Simulation summary

We ran harmonic transition-state theory on rev-vdW-DF2 on the reaction NH3* + F* → NH2* + HF* on Ru(0001) precovered with 5.9 N per nm² (1.02 nm² of surface per periodic cell) (remark: this method missed its lab check on clean surfaces' barriers) and found that its common logarithm of the rate constant of the forward reaction in s⁻¹ per site, at 200 °C and unit coverages is 0.3, its common logarithm of the rate constant of the forward reaction in s⁻¹ per site, at 300 °C and unit coverages is 2.5, its common logarithm of the rate constant of the forward reaction in s⁻¹ per site, at 400 °C and unit coverages is 4.0 and its lg(k$_{rev}$/s⁻¹) at 300 °C, site-normalised, unit coverages is 8.3.

When the dissociation of adsorbed NH$_{3}$ into adsorbed NH$_{2}$ and H on CO-precovered Mo(110) (7.1 CO per nm²) (1.12 nm² of surface per periodic cell) is calculated with harmonic transition-state theory on rev-vdW-DF2 (remark: this method missed its lab check on clean surfaces' barriers; the layer rearranges into a higher form than its reference, and a lower one may exist), the log10(k$_{f}$/s⁻¹) at 200 °C is 2.8, the log10(k$_{f}$/s⁻¹) at 300 °C is 4.5, the log10(k$_{f}$/s⁻¹) at 400 °C is 5.7 and the lg(k$_{rev}$/s⁻¹) at 300 °C, site-normalised, unit coverages is 1.1.